Task: estimate the HSE06 result for interstitial N in wurtzite AlN (P63mc) (charge -2, spin 1/2, about Cs symmetry, nucleus: Al with 4 N at 1.77 to 1.90 Å, 3.1 Å from the atom with the most spin) (remark: this charge is never the stable one; the isotropic part lacks core polarization).
Answer: ²⁷Al isotropic hyperfine coupling constant -12.2 MHz and b(²⁷Al) = (A_∥ − A_iso)/2 1.17 MHz

Task: estimate the PBEsol on HSE06 geometries result for the point defect P_Al in α-Al2O3 (#167) (charge -3, spin 1/2, about C1 symmetry, nucleus: Al with 6 O at 1.83 to 1.98 Å, 4.49 Å from the atom with the most spin) (remark: this charge is never the stable one; the isotropic part lacks core polarization).
Answer: ²⁷Al isotropic hyperfine coupling constant 25.9 MHz and b(²⁷Al) = (A_∥ − A_iso)/2 1.30 MHz